Compound  Method  Remark  Result
Co/V(110), single adatom at a close-packed step  RPBE  the same calculation in r2SCAN+rVV10 missed its lab check on barriers; the adatom is metastable, as it's lower once it enters or rearranges the surface; the program warned about an electronic state; functionals disagree on its spin  activation energy for hopping down over the step edge, starting at the upper edge 1.270 eV; energy barrier for an adatom at the upper step edge to descend by exchange with a step-edge atom 0.328 eV
one Zn adatom at the triangular-microfaceted B step of the Ti(0001) surface  DFT (PBEsol)  the same calculation in r2SCAN+rVV10 missed its lab check on barriers; the program warned about an electronic state  activation energy for hopping down over the step edge, starting at the upper edge 0.756 eV; step-edge (Ehrlich–Schwoebel) barrier for interlayer hopping, descent saddle minus terrace saddle 0.666 eV